First-principles data

| Crystal | System | Method | Remark | Result |
|---|---|---|---|---|
| SiH2Cl2(a) → SiH2Cl(a) + Cl(a) on Si-terminated Mo3Si(110) predosed to a coverage of 5.9 I atoms/nm² | supercell area of 1.35 nm² | harmonic transition-state theory on r2SCAN+rVV10//rev-vdW-DF2 | the same calculation in rev-vdW-DF2 missed its lab check on clean surfaces' barriers; the saddle has no imaginary mode on a rigid slab; the layer rearranges into a higher form than its reference, and a lower one may exist; DFT didn't follow the whole path | log10(k_rev/s⁻¹) at 300 °C, per site at unit coverages 7.6 |
| Al(N(CH3)2)2(acac)* → Al(N(CH3)2)2* + acac* on the Al/Ru-terminated RuAl(110) surface | acac: acetylacetonate | harmonic transition-state theory on RPBE//rev-vdW-DF2 | - | log10(k_rev/s⁻¹) at 300 °C, per site at unit coverages 13.1; log10 of the reaction probability per gas-surface collision at 300 °C -14.0 |